Calculated properties

Within HSE06, a Na–Li defect pair (Na_Mg–Li_Mg) in magnesium oxide (charge 0, spin 1, about C2v symmetry, nucleus: Mg with 6 O at 2.03 to 2.13 Å, 2.03 Å from the atom with the most spin, mean of 2 alike) (remark: HSE06, which gave the structure, may spread the hole too far; the isotropic part lacks core polarization) is found to have a ²⁵Mg A-tensor eigenvalue closest to zero of 1.49 MHz, a ²⁵Mg principal hyperfine coupling constant of intermediate magnitude of 2.12 MHz and a largest-magnitude principal value of the ²⁵Mg hyperfine tensor of 2.14 MHz.
Within HSE06, Mg on Zr's site next to Ti on Zr's site in monoclinic ZrO2 (P21/c) (charge -1, spin 1/2, about C1 symmetry, nucleus: Mg with 6 O at 2.10 to 2.27 Å, part of the defect, 2.17 Å from the atom with the most spin) (remark: this charge is never the stable one; the isotropic part lacks core polarization) is found to have a ²⁵Mg A-tensor eigenvalue closest to zero of 1.71 MHz, a ²⁵Mg principal hyperfine coupling constant of intermediate magnitude of 2.48 MHz and a largest-magnitude principal value of the ²⁵Mg hyperfine tensor of 2.49 MHz.